Simulation summary

Task: estimate the r2SCAN+rVV10 result for a neutral Sb atom on Ge's site in Cl-covered Ge(110) (1.36 nm² cell) (remark: includes the strain of a crowded layer).
Answer: mean length of the Sb atom's bonds to the host (in the top atomic layer) 2.69 Å, mean length of the Sb atom's bonds to the host (in the second atomic layer) 2.69 Å, mean length of the Sb atom's bonds to the host (in the third atomic layer) 2.65 Å, mean length of the Sb atom's bonds to the host (in the fourth atomic layer) 2.64 Å, mean length of the Sb atom's bonds to the host (in the sixth atomic layer) 2.63 Å and mean length of the Sb atom's bonds to the host (in the top atomic layer, without that site's Cl) 2.63 Å

Task: estimate the r2SCAN+rVV10 result for a neutral Sb atom on N's site in clean GaN(0001)-2×2 with Ga adatoms (1.05 nm² cell) (remark: includes a rearrangement of the surface).
Answer: mean length of the Sb atom's bonds to the host (in the fourth atomic layer) 2.49 Å